DFT results

crystal & symmetry & system & theory & remark & result \\
\hline
4H-carborundum & - & O–vacancy defect pair (OC–VC), C_h–C_k site pair, M(q = +2) = 0 μ_B, M(q = +1) = 1 μ_B & HSE06 & such values missed their lab check & E_rel (q = +2, from the q = +1 geometry) 0.55 eV; Huang–Rhys factor on the q = +2 potential energy surface, starting from the q = +1 structure 13; ħω_eff, charge state q = +2, along the +2/+1 configuration coordinate 39 meV; E_rel (q = +1, from the q = +2 geometry) 0.58 eV; Huang–Rhys factor on the q = +1 potential energy surface, starting from the q = +2 structure 12; ħω_eff, charge state q = +1, along the +2/+1 configuration coordinate 43 meV \\
gallium mononitride & - & Ta in an interstitial position (Taᵢ), N↑ − N↓ equivalent to 1 μB at q = +4 and 0 μB at q = +3, higher-lying local minimum at q = +3 & r²SCAN & the same atoms are lower as another defect; such values missed their lab check & E_rel (q = +4, from the q = +3 geometry) 1.43 eV; Huang–Rhys factor on the q = +4 potential energy surface, starting from the q = +3 structure 67; ħω_eff, charge state q = +4, along the +4/+3 configuration coordinate 20 meV; E_rel (q = +3, from the q = +4 geometry) 1.04 eV; Huang–Rhys factor on the q = +3 potential energy surface, starting from the q = +4 structure 59; ħω_eff, charge state q = +3, along the +4/+3 configuration coordinate 16 meV \\
elemental silicon & - & Au–Cr defect pair (Au_Si–Crᵢ), spin state with total moment 3 μB for defect charge 0 and 4 μB for defect charge -1 & DD-r2SCAN & such values missed their lab check & E_rel (q = 0, from the q = -1 geometry) 0.10 eV; Huang–Rhys factor on the q = 0 potential energy surface, starting from the q = -1 structure 5.9; ħω_eff, charge state q = 0, along the 0/-1 configuration coordinate 16 meV; E_rel (q = -1, from the q = 0 geometry) 0.09 eV; Huang–Rhys factor on the q = -1 potential energy surface, starting from the q = 0 structure 5.6; ħω_eff, charge state q = -1, along the 0/-1 configuration coordinate 15 meV \\
alpha-aluminium oxide & - & As replacing O (AsO), N↑ − N↓ equivalent to 0 μB at q = +3 and 1 μB at q = +2, higher-lying local minimum at q = +2 & r²SCAN & it has rearranged away from the named sites; one charge is never the lowest (negative U); such values missed their lab check & E_rel (q = +3, from the q = +2 geometry) 1.87 eV; Huang–Rhys factor on the q = +3 potential energy surface, starting from the q = +2 structure 50; ħω_eff, charge state q = +3, along the +3/+2 configuration coordinate 32 meV; E_rel (q = +2, from the q = +3 geometry) 1.81 eV; Huang–Rhys factor on the q = +2 potential energy surface, starting from the q = +3 structure 54; ħω_eff, charge state q = +2, along the +3/+2 configuration coordinate 28 meV \\
monoclinic gallia & - & Re replacing Ga (ReGa), Ga site, CN = 6 (O), d_avg = 2.00 Å, M = 1 μB (q = +3), 2 μB (q = +2) & r²SCAN & such values missed their lab check & E_rel (q = +3, from the q = +2 geometry) 0.85 eV; Huang–Rhys factor on the q = +3 potential energy surface, starting from the q = +2 structure 19; ħω_eff, charge state q = +3, along the +3/+2 configuration coordinate 36 meV; E_rel (q = +2, from the q = +3 geometry) 0.90 eV; Huang–Rhys factor on the q = +2 potential energy surface, starting from the q = +3 structure 20; ħω_eff, charge state q = +2, along the +3/+2 configuration coordinate 37 meV \\
aluminium nitride & - & Zn–H defect pair (Zn_Al–Hᵢ), N↑ − N↓ equivalent to 0 μB at q = 0 and 1 μB at q = -1, higher-lying local minimum at q = 0 & r²SCAN & one charge is never the lowest (negative U); such values missed their lab check & E_rel (q = 0, from the q = -1 geometry) 3.94 eV \\
rutile titanium(IV) oxide & P4₂/mnm & Tc replacing Ti (TcTi), spin state with total moment 3 μB for defect charge 0 and 2 μB for defect charge -1 & DD-r2SCAN & depends on the cell's size; from an extrapolated curve; such values missed their lab check & E_rel (q = -1, from the q = 0 geometry) 0.78 eV; Huang–Rhys factor on the q = -1 potential energy surface, starting from the q = 0 structure 19 \\
low quartz (silicon(IV) oxide) & - & C–P defect pair (CO–PSi), spin state with total moment 2 μB for defect charge +1 and 1 μB for defect charge 0 & DD-r2SCAN & such values missed their lab check & E_rel (q = +1, from the q = 0 geometry) 1.38 eV; Huang–Rhys factor on the q = +1 potential energy surface, starting from the q = 0 structure 22; ħω_eff, charge state q = +1, along the +1/0 configuration coordinate 53 meV; E_rel (q = 0, from the q = +1 geometry) 1.41 eV; Huang–Rhys factor on the q = 0 potential energy surface, starting from the q = +1 structure 22; ħω_eff, charge state q = 0, along the +1/0 configuration coordinate 55 meV \\